Computed values

sapphire (Al2O3), Fe(i), charge -1, spin 1/2, about C1 symmetry, nucleus: Al with 6 O at 1.84 to 1.98 Å and 1 Fe at 2.26 Å, 2.26 Å from the atom with the most spin / DD-PBE0 on HSE06 geometries (remark: this charge is never the stable one; the isotropic part lacks core polarization) / isotropic ²⁷Al hyperfine coupling a -19.4 MHz / axial ²⁷Al hyperfine coupling b (A∥ = a + 2b) 2.01 MHz
wurtzite AlN (P6_3mc), O(i), charge -1, spin 1/2, about Cs symmetry, nucleus: Al with 1 O at 1.73 Å and 3 N at 1.88 Å, 3.14 Å from the atom with the most spin / r2SCAN on HSE06 geometries (remark: this charge is never the stable one; the isotropic part lacks core polarization) / isotropic ²⁷Al hyperfine coupling a -8.85 MHz / axial ²⁷Al hyperfine coupling b (A∥ = a + 2b) 1.01 MHz